Computed values

[DFT-r2SCAN] a-InGaZnO₄, 14 non-hydroxyl O atoms (those within 4 Å of the defect) at interstitial H (charge +1; as a hydroxyl; nearest metals Ga at 2.4 Å, Ga at 2.6 Å, In at 2.7 Å, In at 2.8 Å and In at 2.8 Å) (remark: not checked against measurements; a learned potential made the glass; without the cell's charged background, about 0.2 eV higher per unit of positive charge): average O 1s XPS binding-energy shift (initial-state approximation, referenced to the same atoms without the defect) = 0.17 eV